r²SCAN molecular dynamics run on clean TiN(100) surface after addition of 1.4 Cl/nm², recoil ejection of TiCl from the surface, individual trajectory after a 8.739 eV surface-normal kick toward the vacuum on TiCl as a whole, linked to the slab by 5 Ti–N bonds, its Ti located 2.35 Å below the uppermost atom, 0.71 nm² cell at 0 K finished: net spin moment inside the atomic spheres of the TiCl at 13.2 fs = 0.00 Bohr magnetons, net spin moment inside the atomic spheres of the TiCl at 24.17 fs = 0.72 Bohr magnetons, net spin moment inside the atomic spheres of the TiCl at 38.94 fs = 1.33 Bohr magnetons, net spin moment inside the atomic spheres of the TiCl at 58.43 fs = 1.75 Bohr magnetons, net spin moment inside the atomic spheres of the TiCl at 80.88 fs = 1.98 Bohr magnetons, net spin moment inside the atomic spheres of the TiCl at 111.76 fs = 1.97 Bohr magnetons